Calculated properties

1. Hf6ZrN7 (C2/m): r2SCAN cell parameter a 5.553 Å, lattice constant b 3.206 Å, c lattice constant 18.43 Å
2. L12 TaIr3, In atom occupying an Ir lattice site (In_Ir), 1 out of 24: r2SCAN cell parameter a 3.913 Å, average distance from the dopant site to its 12 nearest neighbors 2.823 Å, ΔV/V (per-atom volumes) 1.178 %
3. orthorhombic SrCu2Al3 intermetallic (Cmcm): r2SCAN cell parameter a 10.51 Å, lattice constant b 8.099 Å, c lattice constant 5.156 Å
4. rhombohedral Ti4Pt4Ge3Si (R3m), Zr atom occupying a Ti lattice site (Zr_Ti) (site 1 of 4), 1 out of 12: r2SCAN cell parameter a 4.204 Å, c lattice constant 41.23 Å, average distance from the dopant site to its 4 nearest neighbors 2.650 Å, ΔV/V (per-atom volumes) 1.003 %